First-principles data

Compound & Symmetry & Case & Functional & Remark & Result \\
\hline
M-type GdTaO4 & C2/c & - & SOGGA & - & largest spin moment on one atom 6.787 μB \\
SrCu$_{2}$O$_{2}$ & I4$_{1}$/amd & Sr-site Ir, Ir doping level: 10% & DFT (PBEsol) & doubtful: the result may have an error that comes from the set-up or the analysis & largest spin moment on one atom 0.995 μB \\
TiVO$_{4}$ & P2$_{1}$/m & - & PBEsol+U & - & largest spin moment on one atom 1.009 μB \\
Co$_{2}$AgCu & I4/mmm & (100) surface, 3.6 Å thick film & hybrid DFT (HSE06) & doubtful: the cells may be in different spin or electronic states, so their differences needn't come from the stated change & largest spin moment on one atom 2.198 μB \\
MnAgIn$_{2}$Te$_{4}$ & I$\bar{4}$2m & - & hybrid DFT (HSE06) & - & largest spin moment on one atom 4.541 μB \\
Mo$_{4}$AlS$_{8}$ & I$\bar{4}$m2 & (001) surface, 9.7 Å thick film & r2SCAN+D3(BJ) & - & largest spin moment on one atom 0.224 μB \\
Fe$_{2}$PVO$_{7}$ & - & (010) surface slab, approximately 8 Å in thickness, {11-20}-oriented in the parent hexagonal frame, sulfur in place of the outermost oxygen & hybrid DFT (HSE06) & - & largest spin moment on one atom 3.512 μB \\
Tl$_{2}$CuNiF$_{6}$ & P4/mmm & neutral vacant Tl site, periodic cell with 30 atoms & DFT (r2SCAN) & not the ground state & largest spin moment on one atom 1.812 μB \\
SrZn$_{2}$F$_{6}$ & C2/m & neutral vacant Zn site, periodic cell with 36 atoms & BEEF-vdW & - & largest spin moment on one atom 0.224 μB \\
Ba$_{3}$VO$_{5}$ & I4/mcm & - & r2SCAN+D3(BJ) & - & largest spin moment on one atom 0.756 μB \\
hexagonal perovskite CsVCl$_{3}$ & - & (11$\bar{2}$0) surface, 10.8 Å thick film & HSEsol & not the ground state & largest spin moment on one atom 2.640 μB \\
U3Pd3Sb4 & I-43d & - & DFT (r2SCAN) & - & largest spin moment on one atom 2.131 μB \\
RaMnTeO6 & P312 & neutral O vacancy, 27-atom cell & DFT (r2SCAN) & doubtful: the result may have an error that comes from the set-up or the analysis & largest spin moment on one atom 2.646 μB \\
Ga$_{4}$Al$_{2}$N$_{5}$P & Cm & neutral vacant Ga site (site 1 of 4), periodic cell with 36 atoms & DFT (PBEsol) & - & largest spin moment on one atom 0.264 μB \\
GaAl$_{3}$PAs$_{3}$ & P3m1 & neutral vacant Ga site, periodic cell with 32 atoms & DFT (PBEsol) & - & largest spin moment on one atom 0.218 μB \\
triclinic BiTaO$_{4}$ & - & Bi-site Mo (site 2 of 2), 1/4 substitution & DFT (PBEsol) & doubtful: differences from other cells or methods may come from unequal k-meshes, smearings or other settings & largest spin moment on one atom 1.737 μB \\
K2NiF4-type Ba$_{2}$ZrO$_{4}$ & - & O-site C (next to 2 Zr), 1/20 substitution & DFT (PBEsol) & doubtful: two programs disagree under PBEsol & largest spin moment on one atom 1.069 μB \\
CrClBr2 & C2/m & sheet, 1 layer & HLE17 & - & largest spin moment on one atom 3.310 μB \\
Mg$_{3}$CoF$_{8}$ & C2/m & - & hybrid DFT (HSE06) & - & largest spin moment on one atom 2.630 μB \\
CoAuCu$_{4}$Sn$_{6}$ & P$\bar{3}$m1 & (10$\bar{1}$0) surface, 3.5 Å thick film & HISS & doubtful & largest spin moment on one atom 1.965 μB \\
NaHoS$_{2}$ & R$\bar{3}$m & - & vdW-DF-cx+U & not the ground state & largest spin moment on one atom 3.942 μB \\
Cs$_{2}$RhF$_{4}$Cl$_{2}$ & I4/mmm & (100) surface, 13.8 Å thick film & hybrid DFT (HSE06) & - & largest spin moment on one atom 0.696 μB \\
EuVO4 & - & (001) film, about 11 Å thick & hybrid DFT (HSE06) & - & largest spin moment on one atom 5.963 μB \\
Li2MnBr4 & Cmmm & - & DFT (LDA) & - & largest spin moment on one atom 4.602 μB \\
Mn$_{2}$TiS$_{4}$ & Cm & - & HSE12 & - & largest spin moment on one atom 3.963 μB \\
SrCuO$_{2}$ & Cmcm & Cu-site Mn, 1/8 substitution & HSE03 & - & largest spin moment on one atom 3.346 μB \\
Ca2Ru2O7 & I41/amd & Gd substituting for Ca, 1 in 8 & HSE12 & - & largest spin moment on one atom 6.904 μB \\
Li$_{2}$MnF$_{5}$ & C2/c & - & TM & - & largest spin moment on one atom 3.640 μB \\
Rb2FeSe2O6 & R-3m & - & BEEF-vdW & - & largest spin moment on one atom 3.603 μB \\
BaSrCrO$_{4}$ & P2$_{1}$/m & (010) surface, 5.8 Å thick film & DFT (r2SCAN) & - & largest spin moment on one atom 1.561 μB \\
Ca2VO3 & Immm & - & PBEsol+U & - & largest spin moment on one atom 2.583 μB \\
Ba3FeO4 & R-3c & - & PBEsol+SOC & - & largest spin moment on one atom 3.229 μB; largest orbital moment on one atom, in size 0.015 μB \\